Calculated properties

Calculations on HfNF [F-43m] (-3.6% uniaxial strain along [111], other dimensions held) with GW (G₀W₀@LDA) (remark: doubtful: the step to a band edge, which was taken from another method's bands, may not hold here) yield a computed smallest direct gap of 5.742 eV.
With LDA, we obtain for α-NiS [P63/mmc] (+3.6% biaxial strain in the (0001) plane) a density of states within about 0.2 eV of the Fermi level of 0.710 states/eV per atom, a mean Fermi velocity of 3.645 10⁵ m/s, an energy relative to the unstrained cell of 26.59 meV/atom and a mean in-plane stress, positive in tension of 9.154 GPa.
Calculations on wurtzite SiGe [P63mc] (-1.2% uniaxial strain along [11-20]) with LDA yield an energy relative to the unstrained cell of 1.562 meV/atom and a uniaxial stress, positive in tension of -2.040 GPa.
With PBE, we obtain for monoclinic iridium boride (Ir₂B₃) [C2/m] (ε_[001] = -1.5%, uniaxial) a volume of 10 Å³/atom.
Calculations on cubic magnesium mercury aluminum oxide (MgHgAl₄O₈) [F4̄3m] with PBE+D4 yield a hole mass (harmonic mean over directions) of 0.895 m_e.
With LDA, we obtain for hexagonal CsBa₂PI₂ [P6̄m2] (+2.25% shear deformation between [0001] and [112̄0]) a mean electron effective mass of 0.37 m_e.
Calculations on tetragonal calcium cadmium fluoride (CaCdF₄) [P4/mmm] (ε_biax = +1.6% in the (100) plane, all other strains zero) with PBE yield a mean distance to the nearest neighbour of 2.394 Å, a shortest distance from F to its first shell of neighbours of 2.393 Å and a longest distance from F to its first shell of neighbours of 2.417 Å.
With rev-vdW-DF2, we obtain for Ag2AlBC2 [P-6m2] (remark: doubtful: it includes the strain energy of another functional's geometry) a formation energy of 0.7 eV/atom.
Calculations on wurtzite MgTe [P63mc] (+2% biaxial strain in the (11-20) plane, other dimensions held) with SCAN yield an energy relative to the unstrained cell of 6.871 meV/atom and a mean in-plane stress, positive in tension of 1.607 GPa.
Calculations on hexagonal indium lead silicide (InPbSi) [P6₃/mmc] (at 0.5 GPa) with SCAN yield a volume of 24 Å³/atom.
Calculations on tetragonal CdMnSeTe [I4̄m2] (keeping the CdZnSeTe lattice) with PBE yield a largest spin moment on one atom of 4.265 μB.
Calculations on Mg4ZnCdO6 [Pm] with r2SCAN (remark: doubtful) yield a hole mass (harmonic mean over directions) of 1.641 m_e.
With PET-OMat-S (machine-learned potential), we obtain for rhombohedral indium gallium aluminum arsenide (InGa₃AlAs₅) [R3m] a shear modulus (Hill average) of 34.16 GPa, a Young's modulus (Hill average) of 85.58 GPa, a Poisson's ratio (Hill average) of 0.253, a Vickers hardness (empirical estimate) of 5.158 GPa, a longitudinal speed of sound in a polycrystal of 4.619 km/s and a transverse speed of sound in a polycrystal of 2.657 km/s.
Calculations on monoclinic In₂Ga₂PAs₃ [Pm] (under biaxial strain of -2.4% in the (001) plane) with PET-OMat-S (machine-learned potential) yield an energy relative to the unstrained cell of 10.83 meV/atom and a mean in-plane stress, positive in tension of -2.849 GPa.
With PET-OMat-S (machine-learned potential), we obtain for tetragonal Ti-Cr-Mo-Al compound Ti₂CrMoAl₁₂ [P4/mmm] a shear modulus (Hill average) of 80.73 GPa, a Young's modulus (Hill average) of 194.3 GPa, an elastic constant C11 of 178.4 GPa, an elastic constant C12 of 87.83 GPa, an elastic constant C13 of 55.99 GPa and an elastic constant C33 of 228.3 GPa.
Calculations on SrCdO2 [R-3m] with SevenNet-l3i5 (machine-learned potential) yield a volume of 15 Å³/atom.